Computed values

At the ωB97M-V/C-PCM//B3LYP-D4 level, the aqueous cleavage of the Si-N bond of SiF3-NHSiH3 (a cluster model of silicon nitride) by acid hydrolysis with H3O⁺ (3 further explicit waters, etchant at 1 mol/L, associative path) (remark: this method missed its lab check; a structure keeps a stray imaginary mode; probably too high, as the hydronium must stay beside the bond) shows a free energy of intermediate 2 (an adduct) with respect to the isolated reactants at 25 °C of 14.1 kJ/mol. According to PBE0-D3(BJ)/SMD//B3LYP-D4, the aqueous wet-etch step in which water, with help from H$_3$PO$_4$, breaks the Si-F bond of the fluorinated SiO$_2$ model cluster Si(OSiH$_3$)$_3$-F (extra explicit waters: 3, etchant: 1 M, mechanism: associative) (remark: this method missed its lab check; a structure keeps a stray imaginary mode) has a free energy of intermediate 2 (an adduct) with respect to the isolated reactants at 25 °C of 60.6 kJ/mol. At the ωB97M-V/SMD//B3LYP-D4 level, the aqueous cleavage of the Si-O bond of Si(OSiH3)2(OH)-OSiH3 (a cluster model of SiO2) by acid hydrolysis with H3O⁺ (3 further explicit waters, etchant at 1 mol/L, associative path) (remark: this method missed its lab check; a structure keeps a stray imaginary mode; probably too high, as the hydronium must stay beside the bond) shows a free energy of intermediate 2 (an adduct) with respect to the isolated reactants at 25 °C of 80.4 kJ/mol.